DFT results

## hydroxylated hexagonal La2O3(0001), with 10.0 OH per nm², reaction O-H* + Zr(NEtMe)4 → O-Zr(NEtMe)3* + HNEtMe (first ligand exchange), 1.20 nm² cell
HSE06-D3(BJ)//r²SCAN+rVV10 results
remark: not checked against measurements
adsorption energy before reaction (negative if bound): -2.20 eV
reaction energy (from the separated reactants to the separated products): -2.66 eV
reaction energy (from the separated reactants to the separated products, at the best site found): -2.83 eV
reaction energy (from the separated reactants to the adsorbed products, before desorption): -2.45 eV